Computed values

## ZnAl6As4Se4 (I-42m)
r2SCAN+rVV10 results
density: 4.02 g/cm³
energy above competing phases: 10 meV/atom
cohesive energy: 3.92 eV/atom

## Al2GeP4Zn (I-4, tetragonal)
HSE06 results
calculated band gap: 1.97 eV

## Ge12Pd3Zr25 (P6_3/mcm, hexagonal)
r2SCAN results
volume: 19.9 Å³ per atom

## CsKO3Sn2 (R-3m, rhombohedral)
r2SCAN+rVV10 results
net magnetic moment: 0.00 μB per atom